Calculated properties

Task: estimate the r2SCAN result for HfTaB2C (R3m).
Answer: calculated energy gap 0.00 eV